DFT results

Task: estimate the DFT-r2SCAN result for Ta₂Mo₂C₃ (C2/m, #12).
Answer: mean on site force constant (Ta) 278 N/m, mean on site force constant (Mo) 256 N/m and mean on site force constant (C) 282 N/m

Task: estimate the DFT-r2SCAN result for LiSiBO₄ (I4̄, #82).
Answer: mean on site force constant (Li) 60 N/m, mean on site force constant (Si) 765 N/m, mean on site force constant (B) 509 N/m and mean on site force constant (O) 393 N/m

Q: What does DFT-r2SCAN give for K₂CuF₄ (Cmce, #64)?
A: The mean on site force constant (K) is 42 N/m, the mean on site force constant (Cu) is 254 N/m and the mean on site force constant (F) is 83 N/m.

Q: What does DFT-r2SCAN give for Ca₂MgMnSe₄ (P2/m, #10)?
A: The mean on site force constant (Ca) is 83 N/m, the mean on site force constant (Mg) is 55 N/m, the mean on site force constant (Mn) is 49 N/m and the mean on site force constant (Se) is 86 N/m.

Q: What does DFT-r2SCAN give for α-SrTa₂O₆?
A: The mean on site force constant (Sr) is 115 N/m, the mean on site force constant (Ta) is 506 N/m and the mean on site force constant (O) is 227 N/m.

Q: What does DFT-r2SCAN give for W (Pm3̄n, #223)?
A: The mean on site force constant (W) is 283 N/m.

Task: estimate the r2SCAN+U result for ZnMnF₆ (P3̄1c, #163).
Answer: mean on site force constant (Zn) 159 N/m, mean on site force constant (Mn) 630 N/m and mean on site force constant (F) 152 N/m

Q: What does DFT-r2SCAN give for Cu₂CdSiSe₄ (I4̄2m, #121)?
A: The mean on site force constant (Cu) is 60 N/m, the mean on site force constant (Cd) is 82 N/m, the mean on site force constant (Si) is 219 N/m and the mean on site force constant (Se) is 143 N/m.

Q: What does DFT-r2SCAN give for ZrTi₃N₄ (Cmmm, #65)?
A: The mean on site force constant (Zr) is 296 N/m, the mean on site force constant (Ti) is 165 N/m and the mean on site force constant (N) is 221 N/m.

Q: What does r2SCAN+rVV10 give for In₂TeSe (P6̄m2, #187)?
A: The mean on site force constant (In) is 116 N/m, the mean on site force constant (Te) is 108 N/m and the mean on site force constant (Se) is 97 N/m.

Q: What does DFT-r2SCAN give for Ag₂NiGeS₄ (P1, #1)?
A: The mean on site force constant (Ag) is 47 N/m, the mean on site force constant (Ni) is 125 N/m, the mean on site force constant (Ge) is 230 N/m and the mean on site force constant (S) is 140 N/m.

Task: estimate the DFT-r2SCAN result for Mg₃Nb₂O₈ (C2/m, #12).
Answer: mean on site force constant (Mg) 162 N/m, mean on site force constant (Nb) 716 N/m and mean on site force constant (O) 239 N/m

Task: estimate the DFT-r2SCAN result for YPt₅Al₂ (I4/mmm, #139).
Answer: mean on site force constant (Y) 160 N/m, mean on site force constant (Pt) 143 N/m and mean on site force constant (Al) 152 N/m

Task: estimate the DFT-r2SCAN result for Ba₂CaB₆O₁₂ (R3̄c, #167).
Answer: mean on site force constant (Ba) 94 N/m, mean on site force constant (Ca) 139 N/m, mean on site force constant (B) 655 N/m and mean on site force constant (O) 391 N/m

Q: What does r2SCAN+U give for rutile CoF₂?
A: The mean on site force constant (Co) is 210 N/m and the mean on site force constant (F) is 116 N/m.

Task: estimate the DFT-r2SCAN result for Pb2Cu(BO3)2 (P21/c).
Answer: mean on site force constant (Pb) 101 N/m, mean on site force constant (Cu) 234 N/m, mean on site force constant (B) 590 N/m and mean on site force constant (O) 292 N/m